Calculated properties

Crystal & Space group & System & Functional & Remark & Result & lab value \\
\hline
FeIn3 & P42/mnm & (001) surface & DFT-r2SCAN & - & surface energy 0.8 J/m² & - \\
barium zinc niobium oxide (Ba$_{3}$ZnNb$_{2}$O$_{9}$) & P$\bar{3}$m1, trigonal & - & DFT-r2SCAN & - & density 6.50 g/cm³; energy above competing phases -24 meV/atom; cohesive energy 6.08 eV/atom & density 6.511 g/cm³ (1:2 ordered hexagonal perovskite, theoretical density from lattice parameters) \\
Lu1 O4 Y1 & Cm, monoclinic & - & an optimally tuned hybrid (PBE-based) & - & tuned share of exact exchange at short range 34.0 %; spread of the Wannier function that it's tuned on 1.97 Å² & - \\
Nd5AsS5 & C2/m & (101) surface & DFT-r2SCAN & - & surface energy 0.6 J/m² & - \\
Cu2 O4 Sc1 & C2/c, monoclinic & - & Boltzmann equation in r2SCAN+U & without scattering by spins & ratio of the lattice thermal conductivity in r2SCAN+U at 300 K in the best direction to that in the worst 1.39; lattice thermal conductivity in r2SCAN+U at 300 K in the worst direction 11.42 W/(m K); mean lattice thermal conductivity at 300 K by the Boltzmann equation in r2SCAN+U 13.24 W/(m K) & - \\
nickel(II) tellurite (NiTeO$_{3}$) & R$\bar{3}$, rhombohedral & - & r2SCAN+U & - & net magnetic moment 0.0 μB per atom & - \\
MgBe2Te3 & Cc & - & r2SCAN's bands fitted to HSE06's (with spin-orbit coupling) & - & band gap of the bands used, in HSE06 with spin-orbit coupling 2.47 eV & - \\
Ag1 Te2 Y1 & P$\bar{4}$2$_{1}$m, tetragonal & - & r2SCAN+rVV10 & - & bulk modulus 47 GPa & - \\